α-quartz SiO2 (space group P3221), vacancy of Si next to interstitial Li, charge -2, spin 1/2, about C1 symmetry, nucleus: Si with 4 O at 1.61 to 1.62 Å, 4.21 Å from the atom with the most spin by r²SCAN on HSE06 geometries (remark: HSE06, which gave the structure, may spread the hole too far; the isotropic part lacks core polarization) => isotropic ²⁹Si hyperfine coupling a -3.77 MHz, axial ²⁹Si hyperfine coupling b (A∥ = a + 2b) -0.54 MHz
Pca2₁ ZrO$_{2}$, (101) layer biaxially strained by 0% by DFT-r2SCAN (remark: not checked against measurements) => mean static permittivity (at fixed strain) 25.8, static permittivity normal to the film (at fixed strain) 24.8, mean optical permittivity 5.04, static permittivity along the long axis a (at fixed strain) 21.9, static permittivity along b (at fixed strain) 28.1, static permittivity along the polar axis c (at fixed strain) 27.6
cubic TiN (titanium nitride) (space group No. 225), $\mathrm{Na_{Ti}}$, element-rich limits at μ$_{i}$ = μ$_{i}$(pure element) or where a vacancy formation energy reaches zero, other compounds neglected by PBEsol on r²SCAN geometries (remark: not checked against measurements) => solution energy (Ti-rich, Na from bulk Na) 2.36 eV, solution energy (N-rich, Na from bulk Na) -0.18 eV
initially bare Al(110), after adsorbing 6.7 S per nm², 0.90 nm² cell by r²SCAN+rVV10 (remark: a rebuilt layer, which a real surface needn't reach; from a provisional projection) => mean S-Al ICOHP (added S bonded to 3 Al) -4.64 eV, mean S-Al bond order ICOBI (added S bonded to 3 Al) 0.67
tetragonal OsO$_{2}$ (osmium dioxide) (space group No. 136), r2SCAN-relaxed structure by r²SCAN + Boltzmann transport with a constant mean free path (remark: not checked against measurements) => transverse orbital magnetoresistance Δρ/ρ (averaged over three axes, with field times mean free path at 100 T nm) 1.2 %, transverse orbital magnetoresistance Δρ/ρ (averaged over three axes, with field times mean free path at 1000 T nm) 32 %, longitudinal orbital magnetoresistance Δρ/ρ (averaged over three axes, with field times mean free path at 100 T nm) 1.0 %, longitudinal orbital magnetoresistance Δρ/ρ (averaged over three axes, with field times mean free path at 1000 T nm) 16 %
gas-phase dissociative electron attachment e⁻ + NtBu → (CH3)2CN⁻ + CH3, parent molecule: tert-butylnitrene by r²SCAN-D4//ωB97X-D3(BJ) (remark: not checked against measurements) => thermochemical threshold energy at 0 K 0.25 eV
tetragonal (P42/nmc) Hf0.5Zr0.5O2 with Mg on 3.12% of the cation sites and compensating vacancies on 1.56% of the O sites, clamped to the polar phase's (001) plane at -1% biaxial strain, in its own lowest orientation, one quasi-random Zr16Hf15MgO63 cell by r²SCAN+rVV10 (remark: not checked against measurements) => mean optical permittivity 4.87
neutral W atom interacting with a neutral Bi atom in vacuum, vs. E$_{cm}$, classical scattering on the repulsive part of V(r), lowest state found by scalar-relativistic CCSD(T) (remark: not checked against measurements; less sure, as one determinant describes the pair poorly) => momentum-transfer cross section (at 100 eV) 6.12 Å², momentum-transfer cross section (at 300 eV) 3.99 Å²
AlH$_{3}$Cl surface species on an Al$_{3}$Ti(110) slab with aluminum termination by r²SCAN+rVV10//rev-vdW-DF2 (remark: the same calculation in rev-vdW-DF2 missed its lab check; some starts fell apart, so it may be short-lived) => formation energy (against Al(s), HCl(g) and H2(g)) -2.32 eV
SiCl3I adsorbed on Si-terminated C49-TiSi2(021) (axes a < c < b) by RPBE//rev-vdW-DF2 (remark: the same calculation in rev-vdW-DF2 missed its lab check) => adsorption energy (negative if bound) 0.23 eV, formation energy (against HCl(g), SiH4(g), HI(g) and H2(g)) -2.38 eV
monoclinic (P21/c) Hf0.5Zr0.5O2 with Al on 6.25% of the cation sites and compensating vacancies on 1.56% of the O sites, clamped to the polar phase's (001) plane at +2% biaxial strain, in its own lowest orientation, one quasi-random Hf15Zr15Al2O63 cell by r²SCAN+rVV10 => effective coordination number of Al 5.1, mean bond length of Al 1.917 Å, effective coordination number of Hf 6.5, mean bond length of Hf 2.121 Å, effective coordination number of Zr 6.5, mean bond length of Zr 2.128 Å
antipolar orthorhombic (Pbca) Hf$_{0.5}$Zr$_{0.5}$O$_{2}$ doped with 12.5 cat.% Te, zero pressure, one Hf$_{14}$Zr$_{14}$Te$_{4}$O$_{64}$ SQS by r²SCAN+rVV10 => effective coordination number of O 3.3, mean bond length of O 2.140 Å
the aqueous equilibrium [Sr(H2O)9]²⁺ + C2O4²⁻ ⇌ [Sr(C2O4)(H2O)6] + 3 H2O, ligand, in any protonation state: oxalate by LC-ωPBE-D3(BJ)/SMD//B3LYP-D4 with no outer waters (remark: the same calculation in ωB97M-V/SMD missed its lab check; the method's mean absolute error on like measurements is 8.8 log units) => log10 of the binding constant at 25 °C 8.5
gas-phase oxidative addition Pt(CH3)2(cod) + Si2H6 → Pt(SiH3)2(CH3)2(cod), cod: 1,5-cyclooctadiene by PW6B95-D3(BJ)//ωB97X-D3(BJ) (remark: the same calculation in ωB97M-V missed its lab check on activation energies) => activation enthalpy at 298 K (from separated reactants, singlet path) 61.4 kJ/mol
a-SiBCN (8 at.% H, Si$_{28}$B$_{24}$N$_{54}$C$_{8}$H$_{10}$ supercell), reaction Si-N + H2 → Si-H + H-N of one molecule with one Si-N bond, attack at the Si of one SiN4 unit, on a typical 1.74 Å bond whose leaving N is linked to 1 B and 2 Si at 116° and 121° to it by PBE0-D3(BJ) on r²SCAN+rVV10 geometries (remark: the glass is a bond-switching model; this glass's gap and easiest reactions may be those of defects; the attacked bond doesn't fully break) => calculated gap of the cell at Γ (at the transition state) 4.23 eV, calculated gap of the cell at Γ (in the product) 4.17 eV
Cl substituting for Si at the (103)[010] symmetric tilt grain boundary in C11b WSi2, one solute atom per 1.00 nm² by DFT-PBEsol (remark: not checked against measurements) => Rice-Wang change in the work of separation per solute atom (negative if embrittling) (solute at its most stable site on either fracture surface) -3.97 eV
AlN (aluminum nitride), vacancy-mediated Si diffusion on the Al sublattice, path: the lowest for long-range travel within one plane, charge -2 by DFT-r2SCAN (remark: a rival form or path lies close; not checked against measurements) => lowest principal value of the saddle's elastic dipole less the ground state's orientation average (positive if it expands the crystal) -13.6 eV, middle principal value of the saddle's elastic dipole less the ground state's orientation average (positive if it expands the crystal) -6.8 eV, highest principal value of the saddle's elastic dipole less the ground state's orientation average (positive if it expands the crystal) 4.3 eV
a-TiO$_{2}$ (4.1 OH/nm²), reaction O-H* + Ti(NMe2)4 → O-Ti(NMe2)3* + HNMe2 (Ti(NMe2)4 = tetrakis(dimethylamido)titanium) at a full inhibitor layer of butanethiol (bound by BuSH + OH* → C4H9S* + H2O; 2.7 per nm²), 10 Pa gas pressure, 1.46 nm² cell by transition-state theory on rev-vdW-DF2//r²SCAN+rVV10 (remark: not checked against measurements; a lower path may exist; a surface atom is drawn up, over an unknown barrier; from a constrained structure, not a true saddle; one patch of a glass that a learned potential made; the top may be a constrained point on the way into the layer; with estimated vibrations) => log10 of the rate constant of the reaction from the adsorbed state in s⁻¹ (250 °C) 4.4
cubic Cu$_{2}$O (cuprous oxide) (space group No. 224), $\mathrm{Ba_{Cu}}$, Δμ$_{i}$ = 0 for all elements, relative to the elemental phases by DFT-HSE06 (remark: not checked against measurements) => formation energy with Fermi level in mid gap -1.67 eV, most stable charge with Fermi level in mid gap 1 e, formation energy with Fermi level at valence band top (charge +1) -2.68 eV
gaseous GeMe3(NHMe), name: trimethyl(methylamino)germane by binary-encounter-Bethe (BEB) theory on Hartree-Fock orbitals with an ωB97M-V threshold (remark: not checked against measurements) => total electron-impact ionization cross section at 70 eV 17.5 Å², total electron-impact ionization cross section at 100 eV 16.9 Å², total electron-impact ionization cross section at 200 eV 13.2 Å², total electron-impact ionization cross section at 500 eV 7.66 Å², total electron-impact ionization cross section at 1000 eV 4.62 Å²
reaction AlH3Cl* + Cu* → AlH2Cl* + CuH* on Cu(111) by r²SCAN+rVV10//rev-vdW-DF2 (remark: this method puts whole depositions too far uphill) => reaction energy (each species adsorbed separately) 0.10 eV
CHCHC(C)O(a) → CCHC(C)O(a) + H(a) on the Mo(321) facet by harmonic transition-state theory on rev-vdW-DF2 (remark: this method missed its lab check on barriers) => log10 of the forward rate constant in s⁻¹ (200 °C) 8.7, log10 of the forward rate constant in s⁻¹ (300 °C) 9.5, log10 of the forward rate constant in s⁻¹ (400 °C) 10.1, log10 of the backward rate constant in s⁻¹ (300 °C, per site at unit coverages) 5.7
the reaction SiCl2F2* → SiCl2F* + F* on Si-terminated NbSi2(10-12) by r²SCAN+rVV10//rev-vdW-DF2 (remark: not checked against measurements) => reaction energy (each species adsorbed separately) -0.39 eV
Ge–Ge bond rupture on H₂O attack in aqueous medium (germanium represented by the cluster GeH(GeH$_{3}$)$_{2}$–GeH$_{3}$), direct pathway with no adduct intermediate, in pure water, 3 extra water molecules treated explicitly by r²SCAN-D4/SMD//B3LYP-D4 (remark: this method missed its lab check; no saddle was found, so a constrained structure stands in for it) => Gibbs energy of the first transition state relative to the separated reactants (Ge-O forms, Ge-Ge breaks and H transfer, 25 °C) 175.7 kJ/mol
neutral N atom interacting with a neutral As atom in vacuum, lowest state identified, spin-unrestricted SCF by scalar-relativistic r²SCAN => net number of unpaired spins (0.4 Å apart) 0.00, net number of unpaired spins (0.5 Å apart) 2, net number of unpaired spins (0.6 Å apart) 2, net number of unpaired spins (0.7 Å apart) 2, net number of unpaired spins (0.8 Å apart) 0.00, net number of unpaired spins (0.9 Å apart) 0.00
Rh(acac)(CO)2 adsorbed on Rh(111) precovered with 10.2 Si per nm², 1.57 nm² cell, acac: acetylacetonate by rev-vdW-DF2 (remark: this method missed its lab check on clean surfaces; it binds differently on the clean surface) => change in adsorption energy from the clean surface (positive if weaker) 0.29 eV
process e⁻ + TaO$_{2}$(OH) → TaO$_{2}$⁻ + OH (DEA, gas phase) by PBE0-D3(BJ)//ωB97X-D3(BJ) (remark: not checked against measurements) => thermochemical threshold energy at 0 K 2.74 eV
gas-phase dissociative electron attachment e⁻ + Si(NsBu2) → Si⁻ + NsBu2 by B2GP-PLYP-D3(BJ)//ωB97X-D3(BJ) (remark: not checked against measurements) => thermochemical threshold energy at 0 K 2.55 eV
amorphous HfO2 with 6.7 OH per nm², reaction Hf(NMe2)4 → HfC8H24N4(H)* (in which the surface's O-H bond parts, with what it took from the surface in brackets; Hf(NMe2)4 = tetrakis(dimethylamido)hafnium) at a full inhibitor layer of bis(dimethylamino)dimethylsilane (bound by SiMe2(NMe2)2 + H* → SiC4H12N* + C2H7N; 1.7 per nm²), less one molecule per cell,, 1.19 nm² cell by r²SCAN+rVV10 (remark: one patch of a glass that a learned potential made; other bonds change too) => reacting N-H distance at the transition state 1.29 Å, reacting O-H distance at the transition state 1.21 Å
H interstitial near the interface of pseudomorphic Al$_{0.25}$Ga$_{0.75}$N with GaN(0001), interface 1: Ga-face GaN(0001)/Al$_{0.25}$Ga$_{0.75}$N, 5.3 Å into GaN, coordination: 1 N (q = +1), 3 Ga (q = -1) by DFT-r2SCAN (remark: one site in one model; the same calculation in HSE06 missed its lab check) => effective correlation energy U (charge 0) -1.54 eV
cubic calcium fluoride, $\mathrm{As_{Ca}}$ by DFT-r2SCAN (remark: this charge state isn't settled) => Bader charge of the As atom (defect charge +3) 3.28 e, Bader charge of the As atom (defect charge +1) 2.04 e, Bader charge of the As atom (defect charge 0) 1.43 e, Bader charge of the As atom (defect charge -1) 0.73 e, Bader charge of the As atom (defect charge -2) 0.03 e, Bader charge of the As atom (defect charge -3) -0.65 e
amorphous InGaZnO$_{4}$ with a low mass density of 4.75 g cm⁻³, O atom (bonded to 1 In, 1 Ga and 1 Zn; 3.31 Å from the defect) at an O vacancy (charge 0; the missing O was bonded to 1 In and 3 Zn; nearest metals Zn at 1.6 Å, In at 1.6 Å, Zn at 2.3 Å, Zn at 3.0 Å and Zn at 3.1 Å) by DFT-r2SCAN (remark: not checked against measurements; a learned potential made the glass; includes a lasting rearrangement of the glass; with the core hole its sign may differ) => initial-state O 1s binding-energy shift (relative to its element's mean in the defect-free film) 0.24 eV, initial-state O 1s binding-energy shift (relative to the same atom without the defect) 0.13 eV